{"formula": "gas-phase silylation MoO2(acac)2 + SiH4 → MoO2(SiH3)(acac) + Hacac", "case": "Hacac: acetylacetone (enol), acac: acetylacetonate", "xc": "ωB97M-V//ωB97X-D3(BJ)", "remark": "not checked against measurements; a species has a lower, rearranged form", "reaction enthalpy at 298 K [kJ/mol]": 98.3, "Gibbs energy of reaction at 100 °C and 1 bar [kJ/mol]": 74.9, "Gibbs energy of reaction at 200 °C and 1 bar [kJ/mol]": 68.2, "Gibbs energy of reaction at 300 °C and 1 bar [kJ/mol]": 61.5, "Gibbs energy of reaction at 400 °C and 1 bar [kJ/mol]": 54.8}
{"formula": "gas-phase reaction Hf(CH3O)(MeCp)2(CH3) → Hf(HCHO)(MeCp)2 + CH4", "xc": "r2SCAN-D4//PBE0-D3(BJ)", "remark": "not checked against measurements", "reaction enthalpy at 298 K [kJ/mol]": 96.3}
{"formula": "gas-phase reaction Mo(NtBu)2(NMe2)2 + H2 → Mo(NtBu)2H(NMe2) + HNMe2", "xc": "ωB97M-V//PBE0-D3(BJ)", "remark": "not checked against measurements", "reaction enthalpy at 298 K [kJ/mol]": 38.8, "Gibbs energy of reaction at 298 K and 1 bar [kJ/mol]": 22, "Gibbs energy of reaction at 500 K and 1 bar [kJ/mol]": 10, "Gibbs energy of reaction at 700 K and 1 bar [kJ/mol]": -2}
{"formula": "the gas-phase reaction VO(OiPr)3 + NH3 → VO(NH2)(OiPr)2 + iPrOH", "xc": "CCSD(T)//PBE0-D3(BJ)", "remark": "not checked against measurements", "reaction enthalpy at 298 K [kJ/mol]": 62.3}
{"formula": "gas-phase abstraction from TaF5 by CH3 to form TaF4 and CH3F", "xc": "r2SCAN-D4//ωB97X-D3(BJ)", "remark": "the same calculation in ωB97M-V missed its lab check on transition metals' reaction enthalpies; strong spin-orbit coupling is left out", "reaction enthalpy at 298 K [kJ/mol]": 140.1}
{"formula": "gas-phase reaction MoO2F2 → MoO2F + F", "xc": "rev-vdW-DF2//PBE0-D3(BJ)", "reaction enthalpy at 298 K [kJ/mol]": 587.5}
{"formula": "gas-phase reaction In(OEt)3 + NH3 → In(NH2)(OEt)2 + EtOH", "xc": "ωB97M-V//PBE0-D3(BJ)", "remark": "not checked against measurements", "reaction enthalpy at 298 K [kJ/mol]": 15.3, "Gibbs energy of reaction at 298 K and 1 bar [kJ/mol]": 8, "Gibbs energy of reaction at 500 K and 1 bar [kJ/mol]": 1, "Gibbs energy of reaction at 700 K and 1 bar [kJ/mol]": -7}
{"formula": "gas-phase oxidative addition Ir(C2H4)(acac) + HCl → IrH(C2H4)(acac)Cl", "case": "acac: acetylacetonate", "xc": "PBE0-D3(BJ)//ωB97X-D3(BJ)", "remark": "the same calculation in ωB97M-V missed its lab check on transition metals' reaction enthalpies", "reaction enthalpy at 298 K [kJ/mol]": -199.2}
{"formula": "the gas-phase protolysis WCl5 + (CH3)3CNH2 → W((CH3)3CNH)Cl4 + HCl", "xc": "PW6B95-D3(BJ)//ωB97X-D3(BJ)", "remark": "the same calculation in ωB97M-V missed its lab check on transition metals' reaction enthalpies; strong spin-orbit coupling is left out", "reaction enthalpy at 298 K [kJ/mol]": -28.5}
{"formula": "gas-phase reaction Ta(NMe2)5 + SiH4 → TaH(NMe2)4 + SiH3(NMe2)", "xc": "ωB97M-V//PBE0-D3(BJ)", "remark": "not checked against measurements", "reaction enthalpy at 298 K [kJ/mol]": 20.0, "Gibbs energy of reaction at 298 K and 1 bar [kJ/mol]": 3, "Gibbs energy of reaction at 500 K and 1 bar [kJ/mol]": -8, "Gibbs energy of reaction at 700 K and 1 bar [kJ/mol]": -18}
{"formula": "gas-phase reaction Mo(NEtMe)4 → Mo(NHMe)(NEtMe)3 + C2H4", "xc": "r2SCAN-D4//PBE0-D3(BJ)", "remark": "not checked against measurements", "reaction enthalpy at 298 K [kJ/mol]": 93.2}
{"formula": "gas-phase reaction Zr(OMe)3(OiPr) → Zr(OH)(OMe)3 + propene", "xc": "CCSD(T)//PBE0-D3(BJ)", "remark": "not checked against measurements", "reaction enthalpy at 298 K [kJ/mol]": 67.7}